{"formula": "NiCo₄Si₁₀", "sg": "R-3m, #166", "case": "+1.5% [1-100]/[0001] shear strain", "xc": "DFT-PBEsol", "near-Fermi-level density of states (DOS, window half-width ≈ 0.4 eV) [states/eV per atom]": 0.296, "strain energy per atom [meV per atom]": 0.648, "σ_shear [GPa]": 1.098}
{"formula": "SrZrZn6Ge3", "sg": "P-6", "xc": "DFT-PBE", "near-Fermi-level density of states (DOS, window half-width ≈ 0.4 eV) [states/eV per atom]": 0.257}
{"formula": "ZrNbSi₂O₈", "sg": "I-4m2, #119", "xc": "DFT-r2SCAN", "near-Fermi-level density of states (DOS, window half-width ≈ 0.4 eV) [states/eV per atom]": 0.219}
{"formula": "ZnAuMn₂", "sg": "P4/mmm, #123", "case": "uniaxially strained by -2.25% along [001]", "xc": "RPBE", "near-Fermi-level density of states (DOS, window half-width ≈ 0.4 eV) [states/eV per atom]": 0.644, "max. atomic spin moment ms [μB]": 3.869}
{"formula": "Cr₅W₂N₇", "sg": "P-6m2, #187", "xc": "SCAN", "near-Fermi-level density of states (DOS, window half-width ≈ 0.4 eV) [states/eV per atom]": 0.797}
{"formula": "SrSc2NbO6", "sg": "Pmc21", "xc": "DFT-r2SCAN", "near-Fermi-level density of states (DOS, window half-width ≈ 0.4 eV) [states/eV per atom]": 0.165}
{"formula": "PbSi₅C₄Ge₂", "sg": "Pmm2, #25", "xc": "AM05", "remark": "doubtful: the average over energy may be far from the value at the Fermi level itself, and can even change the other way", "near-Fermi-level density of states (DOS, window half-width ≈ 0.4 eV) [states/eV per atom]": 0.153}
{"formula": "AgRuO₃", "sg": "Fd-3m, #227", "case": "uniaxially strained by +0.5% along [111]", "xc": "DFT (LDA)", "near-Fermi-level density of states (DOS, window half-width ≈ 0.4 eV) [states/eV per atom]": 0.768, "strain energy per atom [meV per atom]": 0.135, "axial stress under uniaxial loading (tensile positive) [GPa]": 0.991}